First-principles data

| Compound | Symmetry | System | Theory | Remark | Result |
|---|---|---|---|---|---|
| L12-ordered Au3Cu | - | gallium-for-copper substitution (Ga(Cu)), 25% Ga doping | BLYP | - | density of states within about 0.4 eV of the Fermi energy 0.306 states/eV per atom |
| cubic TaCo4Ag | F-43m, cubic | copper-for-silver substitution (Cu(Ag)), substitution level 1/4 | PBEsol | - | density of states within about 0.4 eV of the Fermi energy 1.277 states/eV per atom; spin polarisation near the Fermi level -45.32 %; highest spin moment of any atom 0.928 μ_B |
| Ca3Mg4La | P4/mmm | (110) surface, 8.3 Å film | HSE06 | - | vacuum work function 3.1 eV |
| orthorhombic YbPtGe (010) surface | Pnma, orthorhombic | 4.4 Å thin film | SCAN+rVV10 | - | vacuum work function 3.5 eV |
| monoclinic BaI2O6 | C2/c, monoclinic | lanthanum-for-barium substitution (La(Ba)), substitution level 1/4 | r²SCAN+D4 | doubtful: it includes the strain energy of another functional's geometry | ΔE_sub -0.1 eV |
| trigonal ScPtGa | P31m, trigonal | cadmium-for-gallium substitution (Cd(Ga)), substitution level 1/9 | r2SCAN | - | ΔE_sub 0.9 eV |
| tetragonal MnAu12Ag3 | P4/mmm, tetragonal | - | vdW-DF2 | - | spin polarisation near the Fermi level -16.78 %; highest spin moment of any atom 4.178 μ_B |
| rhombohedral La2Sc3 (11-20) surface | R-3m, rhombohedral | 3.4 Å thin film | PET-OMat-S (machine-learned potential) | - | γ_surf 1.0 J/m2 |
| L12 NbRu3 | - | vanadium-for-niobium substitution, substitution level 1/8 | PBEsol | - | density of states within about 0.4 eV of the Fermi energy 1.078 states/eV per atom |
| Rh4Ni5 | - | (100) film, about 8 Å thick ({110} on the underlying cubic axes), with Pt for the outermost Ni | r2SCAN | doubtful | vacuum work function 4.5 eV |
| tetragonal IrRh2Al3 | P4/mmm, tetragonal | - | HSE06 | doubtful: it includes the strain energy of another functional's geometry | formation energy from the elements -1.3 eV per atom |
| rhombohedral Ag2Cu2Al3 | R3m, rhombohedral | neutral vacancy on the aluminum sublattice (V(Al)) (next to 6 Al and 6 Cu), 28-atom cell, μi = μi(pure element) | MS-PBEl | doubtful: it includes the strain energy of another functional's geometry | defect formation enthalpy ΔHf 1.6 eV |
| Sc3Ru2IrAl3 | P-62m | - | PBEsol | - | density of states within about 0.4 eV of the Fermi energy 0.648 states/eV per atom |
| tetragonal Zr2MoCu | P4/mmm, tetragonal | - | PBEsol | - | average volume per atom 17 Å³ per atom |
| HfFeNiSi2 | I-4m2 | - | HSE06 | - | density of states within about 0.2 eV of the Fermi energy 0.305 states/eV per atom |
| monoclinic TaPtSe2Te2 | Pm, monoclinic | 2D slab, 2-layer stack | r2SCAN | doubtful: the average over energy may be far from the value at the Fermi level itself, and can even change the other way | density of states within about 0.2 eV of the Fermi energy 0.535 states/eV per atom |
| cubic NiCuZnAl | F-43m, cubic | - | PET-OMat-S (machine-learned potential) | - | average volume per atom 12 Å³ per atom |
| monoclinic AgCuAl (100) surface | P2_1/m, monoclinic | 8.2 Å thin film | SOGGA | doubtful: it includes the strain energy of another functional's geometry | γ_surf 1.4 J/m2 |
| cubic LaCu7O12 | Im-3, cubic | neutral lanthanum-on-copper antisite defect (La(Cu)) (4-fold site), 40-atom cell, μi = μi(pure element) | r2SCAN | - | defect formation enthalpy ΔHf -5.4 eV |
| cubic ordered Mg0.25Cd0.75S | P-43m, cubic | - | TM | - | ΔH_mix relative to CdS (F-43m) and MgS (F-43m) -0.951 meV per atom |
| tetragonal Ta2MoPd | P4/mmm, tetragonal | - | PBEsol | - | softest optical mode frequency at q = 0 (negative if unstable) 104.0 cm-1 |
| Hf2TiO6 | P42/mnm | - | PBEsol | - | formation energy from the elements -3.4 eV per atom |
| monoclinic RuCo2Ni2Al5 (11-20) surface | Cm, monoclinic | 4.1 Å thin film | PBEsol | - | vacuum work function 4.8 eV |
| rhombohedral Na2PdCl6 | R-3, rhombohedral | 2D slab, 3-layer stack | HSE06+D3 | - | average nearest-neighbor distance 2.419 Å; out-of-plane distance between the outermost atoms 13.67 Å; mean interlayer distance 5.487 Å |
| hexagonal MgZnGa | P-6m2, hexagonal | - | PET-OMat-S (machine-learned potential) | - | K0 58 GPa |
| tetragonal PbTiO3 | - | ruthenium-for-lead substitution (Ru(Pb)), substitution level 1/8 | WC | doubtful: it includes the strain energy of another functional's geometry | ΔE_sub 3.4 eV |
| orthorhombic Ti2TaMoSi4 | Pmm2, orthorhombic | neutral molybdenum-on-titanium antisite defect (Mo(Ti)) (next to 4 Mo, 6 Si and 2 Ti), calculated in a cell of 32 atoms | r2SCAN | - | density of states within about 0.4 eV of the Fermi energy 0.491 states/eV per atom |
| monoclinic WMo2S6 | Cm, monoclinic | - | N12 | - | calculated largest energy gap near the Fermi level 0.913 eV; calculated occupied-unoccupied gap 0.913 eV |
| tetragonal Sc3As2Te | I4/mmm, tetragonal | neutral tellurium-on-arsenic antisite defect (Te(As)), calculated in a cell of 30 atoms | LDA | - | density of states within about 0.4 eV of the Fermi energy 0.405 states/eV per atom |
| cubic V6IrGe | Pm-3, cubic | aluminum-for-germanium substitution (Al(Ge)), substitution level 1/4 | optB88-vdW | - | density of states within about 0.4 eV of the Fermi energy 1.053 states/eV per atom |
| Pb3CdS2Se2 | R-3m | (10-10) surface, 6.0 Å film | HSE06 | - | γ_surf 0.3 J/m2 |
| ordered Zr0.75Ti0.25Te2 | - | arsenic-for-tellurium substitution (As(Te)) (next to 1 Ti and 2 Zr) in a sheet, substitution level 1/24 | SevenNet-0 (machine-learned potential) | - | ΔE_sub 0.5 eV |